Computed values

| formula | space group | case | method | result |
|---|---|---|---|---|
| YCd4SbO4 | P4/mmm, No. 123 | at 5 GPa | GGA-PBE | a-axis lattice constant 4.674 Å; cell parameter along the c axis 7.968 Å; density 6.910 g/cm^3; ⟨dNN⟩ 2.311 Å; shortest Sb–X distance (X in the first shell) 2.904 Å; maximum distance from Sb to its first-shell neighbors 2.904 Å |
| Sc3La | Fm-3m, No. 225 | - | vdW-DF-cx | elastic stiffness c44 47.09 GPa; polycrystalline Poisson's ratio ν (Hill average) 0.332 |
| BaSrZrGeO6 | F-43m, No. 216 | - | MACE-MPA-0 (machine-learned potential) | GH 92.79 GPa; E_VRH 231.7 GPa; elastic stiffness c11 271.1 GPa; elastic stiffness c12 94.47 GPa; elastic stiffness c44 95.91 GPa; polycrystalline Poisson's ratio ν (Hill average) 0.248 |
| Sr2HfPbO6 | P4/m | - | r2SCAN meta-GGA | me* 0.36 mₑ |